Crystal & Space group & Case & Theory & Remark & Result \\
\hline
monoclinic Rb₂TeBr₂Cl₂I₂ & C2/m & -3% uniaxial strain along [010] & PBEsol & doubtful & electron effective mass 0.42 electron masses \\
orthorhombic Rb₂MgIBr₃ & Immm & at 4.5 GPa & PBEsol & - & volume 30.9 Å³ per atom \\
trigonal RuCu₃Al₆ & P3m1 & +3.6% shear strain between [1-100] and [0001] & optB88-vdW & - & calculated band gap 0.00 eV \\
tetragonal Cu₂MnGeS₄ & I4̄2m & +2% biaxial strain in the (001) plane & PBEsol+DMFT & - & largest lasting moment of a d shell in the paramagnet 4.775 μB; largest instantaneous moment of a d shell 4.799 μB \\